[DFT-LDA] AlCuNiTa [F-43m]: lowest zone-centre optic mode frequency (negative when imaginary) = 148.7 cm⁻¹
[r2SCAN meta-GGA] MgSiO3 [C2/m]: lowest zone-centre optic mode frequency (negative when imaginary) = 154.4 cm⁻¹, lattice thermal conductivity (κ_xx + κ_yy + κ_zz)/3 at room temperature = 28.88 W/(m K), mean κ_lat of the monoisotopic crystal at room temperature = 29.54 W/(m K); vs expt.: MgSiO3 (enstatite, Pbca): thermal conductivity = 4.34 W/(m K) (293 K)
[PET-MAD-S 1.6 (machine-learned potential)] Hg₂Mg₃Se₆Zn [P3m1]: lowest zone-centre optic mode frequency (negative when imaginary) = 20.12 cm⁻¹, lattice thermal conductivity (κ_xx + κ_yy + κ_zz)/3 at room temperature = 1.555 W/(m K), in-plane (⊥ c) lattice thermal conductivity at room temperature = 2.044 W/(m K), c-axis κ_lat at room temperature = 0.577 W/(m K), mean κ_lat of the monoisotopic crystal at room temperature = 1.597 W/(m K)
[HSE06+D3(BJ)] S₂Ta [P-3m1], same cell size and shape as TaSe₂: lowest zone-centre optic mode frequency (negative when imaginary) = 218.8 cm⁻¹
[r2SCAN meta-GGA] NbRhCo2 [P4/mmm]: lowest zone-centre optic mode frequency (negative when imaginary) = 158.4 cm⁻¹, ab-plane electron-phonon resistivity at room temperature = 10.36 μΩ·cm, phonon-limited resistivity along the c axis at room temperature = 9.837 μΩ·cm, EPC constant λ = 0.211, average distance an electron travels between collisions at room temperature = 12.22 nm
[r2SCAN meta-GGA] Ca₂O₆Os [P-3], same cell size and shape as Sr₂OsO₆: lowest zone-centre optic mode frequency (negative when imaginary) = 84.85 cm⁻¹, ε_∞ (isotropic average) = 6.573, n_∞ (orientational average) = 2.564
[PET-MAD-S 1.6 (machine-learned potential)] Cd₇S₅Te₂ [R3m]: lowest zone-centre optic mode frequency (negative when imaginary) = 19.26 cm⁻¹, lattice thermal conductivity (κ_xx + κ_yy + κ_zz)/3 at room temperature = 3.815 W/(m K), in-plane (⊥ c) lattice thermal conductivity at room temperature = 4.178 W/(m K), c-axis κ_lat at room temperature = 3.089 W/(m K), mean κ_lat of the monoisotopic crystal at room temperature = 3.896 W/(m K)
[r2SCAN meta-GGA] Br₆FeInV [P312] (remark: not the ground state; doubtful: the run may have ended in a false, metastable or unconverged electronic or spin state): lowest zone-centre optic mode frequency (negative when imaginary) = -360.5 cm⁻¹